When As substituting for Cu in LaCuO3 (space group R-3c) (12.5% As) is calculated with r²SCAN+SOC, the DOS near E$_F$ (about ±0.4 eV) is 0.260 states/eV per atom.